Calculations on an O vacancy with added 2 F near the interface of SiO2 on the polar faces of 4H-SiC (0.7 Å into the a-SiO$_{2}$ from interface 2, (000-1) C face of 4H-SiC in contact with SiO$_{2}$) with HISS (remark: one site in one model; shallow levels aren't counted; its depth differs with its charge) yield a stable charge with the Fermi level at the VBM of 4H-SiC of 0.00 e and a stable charge with the Fermi level at the CBM of 4H-SiC of -2 e.